crystal & symmetry & theory & remark & net magnetization [μB per atom] \\
\hline
hexagonal TlPaF$_{6}$ & P6$_{3}$/mmc & DFT (r2SCAN) & - & 0.00 \\
tetragonal Cs$_{2}$BaSnTe$_{4}$ & I-42m & r2SCAN+rVV10 & - & 0.00 \\
tetragonal TiMnFe$_{4}$Si$_{2}$ & I4$_{1}$/amd & DFT (PBE) & - & 0.38 \\
S & P3121 & r2SCAN+rVV10 & - & 0.00 \\
monoclinic LiBi$_{2}$FeS$_{5}$ & P2/m & DFT (r2SCAN) & - & 0.00 \\
Ba2BeH6 & I-42m & DFT (r2SCAN) & - & 0.00 \\
monoclinic KCoIO$_{6}$ & C2/c & r2SCAN+U & the magnetic order is undecided & 0.11 \\
tetragonal ZrWSi & I4/mmm & DFT (PBE) & - & 0.00 \\
NH4Sn2I5 & I222 & DFT (r2SCAN) & - & 0.00 \\
Ba6Au2Pb & Immm & DFT (r2SCAN) & - & 0.00 \\
tetragonal CuGaBr$_{4}$ & P-42c & DFT (PBE) & - & 0.00 \\
Sr3Ga2As4 & C2/c & HSEsol & - & 0.00 \\
trigonal Ni$_{3}$SiO$_{5}$ & P-31m & r2SCAN+U & - & 0.00 \\
monoclinic RhIrO$_{4}$ & P2/c & DFT (r2SCAN) & - & 0.00 \\
Tl3NiF5 & Pmm2 & r2SCAN+U & - & 0.00 \\
Cs2AlH3 & P63mc & HSEsol & - & 0.00 \\